Simulation summary

| crystal | space group | method | mean distance from the Zn site to its first shell of neighbours [Å] |
|---|---|---|---|
| monoclinic Hg9ZnMg2S6Te6 | Cm, No. 8 | r2SCAN meta-GGA | 2.333 |